First-principles data

crystal & space group & case & theory & remark & result \\
\hline
Cs$_2$LiNaSeTe & I2$_1$2$_1$2$_1$ & - & PET-OMat-S+D3(BJ) (machine-learned potential) & - & average volume per atom 33.7 Å³/atom \\
Ca$_2$HgO$_3$ & Immm & - & r2SCAN & - & average volume per atom 13.9 Å³/atom \\
O$_8$W$_2$Zr & - & sulfur substitutional on oxygen ($\mathrm{S_{O}}$) (1-fold site) in a sheet, 1 out of 24 & PBEsol & doubtful & ionization energy 7.92 eV \\
MgSc2Ir & P4/mmm & (110) surface, 8.8 Å film & r2SCAN & - & ⟨d$_{NN}$⟩ 2.759 Å; vertical distance between the film's topmost and bottommost nuclei 7.055 Å; minimum interatomic distance 2.614 Å \\